Within PBE, a (100) slab of hafnia (HfO2) (Pca2_1) (d_slab = 13.2 Å) is found to have a nearest-neighbor distance averaged over all atoms of 2.022 angstrom, a slab thickness d between the centres of the outermost atoms of 13.16 angstrom and a minimum atomic pair distance r_min of 1.970 angstrom.